Computed values

monoclinic zirconia, complex formed by a F-on-O substitution and a F interstitial defect, charge +1, spin 1/2, on the O site with 3 Zr at a mean 2.09 Å, about C1 symmetry, nucleus: Zr with 7 O at 2.06 to 2.32 Å and 1 F at 2.18 Å, 2.24 Å from the atom with the most spin / PBEsol on HSE06 geometries (remark: the isotropic part lacks core polarization) / ⁹¹Zr anisotropic hyperfine coupling constant b (A∥ = a + 2b) -1.57 MHz